Simulation summary

## ScFeZn7O10 [R3m]
r2SCAN+U results
gain of a spin spiral over the lowest collinear order: 14.9 meV per magnetic atom
twist of the spin spiral: 368 ° per nm
period of the spin spiral: 10 Å
angle from collinear of the spiral's nearest spins that turn: 60 °

## Ni4Co3MnB4 [P-3m1]
DFT (r2SCAN) results
gain of a spin spiral over the lowest collinear order: 0.0 meV per magnetic atom
twist of the spin spiral: 0 ° per nm
angle from collinear of the spiral's nearest spins that turn: 0.00 °

## Mn2NiZn [Fm-3m]
DFT (r2SCAN) results
gain of a spin spiral over the lowest collinear order: 0.0 meV per magnetic atom
twist of the spin spiral: 0 ° per nm
angle from collinear of the spiral's nearest spins that turn: 0.00 °
share of a twist's cost that competing couplings take away: 40 %

## TcRe2O6 [P-31m]
DFT (r2SCAN) results
gain of a spin spiral over the lowest collinear order: 0.0 meV per magnetic atom
twist of the spin spiral: 0 ° per nm
angle from collinear of the spiral's nearest spins that turn: 0.00 °
share of a twist's cost that competing couplings take away: 100 %

## V3Ca2O8 [C2/m]
r2SCAN+U results
gain of a spin spiral over the lowest collinear order: 0.0 meV per magnetic atom
share of a twist's cost that competing couplings take away: 0.00 %
angle from collinear of the spiral's nearest spins that turn: 0.00 °
twist of the spin spiral: 0 ° per nm

## TcTi2Sr3O9 [C2/c]
r2SCAN+U results
gain of a spin spiral over the lowest collinear order: 6.7 meV per magnetic atom
twist of the spin spiral: 207 ° per nm
period of the spin spiral: 17 Å

## kusachiite (CuBi2O4)
r2SCAN+U results
gain of a spin spiral over the lowest collinear order: 0.0 meV per magnetic atom
angle from collinear of the spiral's nearest spins that turn: 0.00 °
twist of the spin spiral: 0 ° per nm

## Cr2CoO4 spinel
DFT (r2SCAN) results
gain of a spin spiral over the lowest collinear order: 0.0 meV per magnetic atom
twist of the spin spiral: 0 ° per nm
angle from collinear of the spiral's nearest spins that turn: 0.00 °
share of a twist's cost that competing couplings take away: 40 %

## Mg6MnV2O9 [C2/m]
r2SCAN+U results
gain of a spin spiral over the lowest collinear order: 2.5 meV per magnetic atom
twist of the spin spiral: 449 ° per nm
period of the spin spiral: 8 Å
angle from collinear of the spiral's nearest spins that turn: 67 °

## Ga3CoMn4 [Im-3m]
DFT (r2SCAN) results
gain of a spin spiral over the lowest collinear order: 0.0 meV per magnetic atom
twist of the spin spiral: 0 ° per nm
angle from collinear of the spiral's nearest spins that turn: 0.00 °
share of a twist's cost that competing couplings take away: 45 %

## CoInGaO4 [R3m]
r2SCAN+U results
gain of a spin spiral over the lowest collinear order: 3.0 meV per magnetic atom
twist of the spin spiral: 360 ° per nm
period of the spin spiral: 10 Å
angle from collinear of the spiral's nearest spins that turn: 60 °

## Lu2CuMnO5 [P-6m2]
r2SCAN+U results
gain of a spin spiral over the lowest collinear order: 4.0 meV per magnetic atom
twist of the spin spiral: 718 ° per nm
period of the spin spiral: 5 Å
angle from collinear of the spiral's nearest spins that turn: 60 °

## inverse Heusler SnNiMn2
DFT (r2SCAN) results
gain of a spin spiral over the lowest collinear order: 0.0 meV per magnetic atom
twist of the spin spiral: 0 ° per nm
angle from collinear of the spiral's nearest spins that turn: 0.00 °
share of a twist's cost that competing couplings take away: 90 %

## Ni2CoTe2 [R-3m]
DFT (r2SCAN) results
gain of a spin spiral over the lowest collinear order: 0.0 meV per magnetic atom
twist of the spin spiral: 0 ° per nm
angle from collinear of the spiral's nearest spins that turn: 0.00 °

## NiMg2CuO4 [Imma]
r2SCAN+U results
gain of a spin spiral over the lowest collinear order: 0.9 meV per magnetic atom
twist of the spin spiral: 232 ° per nm
period of the spin spiral: 15 Å
angle from collinear of the spiral's nearest spins that turn: 54 °

## W2O5 [C2/c]
r2SCAN+U results
gain of a spin spiral over the lowest collinear order: 0.0 meV per magnetic atom
twist of the spin spiral: 0 ° per nm
angle from collinear of the spiral's nearest spins that turn: 0.00 °
share of a twist's cost that competing couplings take away: 0.00 %